DFT results

| crystal | symmetry | system | method | remark | calculated band gap [eV] | measured |
|---|---|---|---|---|---|---|
| PdSi2P3 | Imm2 | same cell size and shape as NiSi2P3 | HSE06 | - | 0.00 | - |
| Al2Li2SeTe3 | P3m1 | - | HSE06 | - | 0.00 | - |
| Al2Ga3AsSb4 | R3m | - | HISS | doubtful | 0.47 | - |
| magnesium cadmium zinc telluride (MgCd2ZnTe4) | Amm2 | - | HSE06 | - | 1.90 | - |
| barium iron oxide (BaFeO3) | Pm-3m | -2.25% biaxial strain parallel to (001) | PBEsol+SOC | - | 0.00 | - |
| AgAuN4Te2 | P-1 | +1.5% uniaxial strain along [010] | HISS | - | 0.71 | - |
| Mn-Au compound MnAu5 | Cmmm | same cell size and shape as MnPd5 | HSE06 | - | 0.00 | - |
| Ba | Im-3m | -3% biaxial strain in the (001) plane | PBEsol | - | 0.00 | unstrained Ba (bcc, Im-3m): band gap 0 eV (a metal, no gap) |
| CuCrO2 | Cmcm | +1.5% uniaxial strain along [100] | HSE06 | - | 3.25 | unstrained CuCrO2 (R-3m): band gap 3.2 eV |
| Na2HOCl | P2_1/m | - | B1WC | - | 5.44 | - |
| Y-Sc-Zn compound YSc3Zn4 | P4/mmm | - | AM05 | - | 0.00 | - |
| zincite (ZnO) | - | - | HSE12s | - | 2.96 | band gap 3.4 eV (wurtzite, 300 K) |
| Co-Pt-Sn compound CoPt2Sn | P4/mmm | same cell size and shape as RhPt2Sn | MVS | - | 0.00 | - |
| GaAl3InCuO8 | R3m | -0.5% biaxial strain parallel to (0001) | LDA | - | 0.00 | - |
| barium oxide (BaO) | P6_3/mmc | starting from the wurtzite structure | HSE06 | - | 3.40 | BaO (Fm-3m): band gap 4.2 eV (single crystal) |
| ZrTaCN | Pmm2 | - | r2SCAN | - | 0.00 | - |
| cesium lithium bismuth bromide (CsLi2BiBr6) | R-3 | +0.5% biaxial strain parallel to (10-10) | MS1 | - | 3.68 | - |
| monoclinic BiBa2SbO6 | - | uniaxially strained by +2% along [100] | HSE06 | - | 2.71 | - |
| rubidium lithium magnesium selenide (RbLiMgSe2) | I-4m2 | - | QSGW | - | 4.75 | - |
| rubidium niobium oxide (RbNbO3) | R3m | - | HSE06 | - | 4.02 | - |
| Cd5ZnS4Te2 | P1 | - | HSE06 | - | 1.42 | - |
| ZnHg3SeTe3 | Pm | - | HSE03 | - | 0.00 | - |
| gamma-Mg2SiO4 | - | -1.2% biaxial strain parallel to (001) | PBE0-1/3 | - | 8.79 | unstrained Mg2SiO4 (forsterite, Pnma): band gap 8.7 eV (300 K, normal-incidence specular reflectance) |
| gallium telluride (Ga2Te3) | I4_1md | +1.5% biaxial strain parallel to (001) | HSE06 | - | 1.77 | unstrained Ga2Te3 (sphalerite type, F-43m): band gap 1.1 eV |